Computed values

Calculations on the gas-phase dissociative ionization e⁻ + Ti(iPr)(OMe)3 → Ti(iPr)(OMe)2⁺ (rearranged) + OCH3 + 2 e⁻ with B2GP-PLYP-D3(BJ)//ωB97X-D3(BJ) (remark: not checked against measurements) yield a minimum energy thermochemically required for the reaction at 0 K of 10.45 eV.

With RPBE ΔSCF on r2SCAN+rVV10 geometries, we obtain for a B atom (in B2H5; bonded to 3 H and B, and to 3 Ru of the surface) of reacted B2H6 (split into B2H5 (on Ru) and H (on Ru)) on clean Ru(0001) surface (adsorbed at a surface density of 0.99 × 10¹⁴ per cm²) (remark: its lab check passed, but had no case like this; other products may be lower) an EB(B 1s) (EF = 0, calibrated to one experimental line) of 189.49 eV.

With r2SCAN, we obtain for the (212) twin boundary in rutile SnO2 (remark: not checked against measurements) a work of separation per unit area of 2.58 J m-2.

With optB88-vdW//rev-vdW-DF2, we obtain for the reaction NHN* → N2* + H* on N-terminated ε-TaN(10-11) (remark: not checked against measurements) a surface reaction energy ΔE, each adsorbate in its own cell of -0.36 eV.